Simulation summary

compound	system	functional	remark	Bader charge of the reacting Si atom at the transition state [e]	Bader charge of the reacting O atom at the transition state [e]	Bader charge of the reacting Ge atom at the transition state [e]	Bader charge of the reacting F atom at the transition state [e]
a-SiO$_{2}$ with 1.4 free OH/nm²	ligand transfer O* + GeF4 → O-GeF3* + F*, which hands F to a top Si atom (originally bonded to 4 O), 1.45 nm² cell	r2SCAN+rVV10	one patch of a glass that a learned potential made; the saddle covers only a later part of the step; the site is in a strained three-membered ring; the surface is metastable, as it has a lower form	3.32	-1.55	2.71	-0.78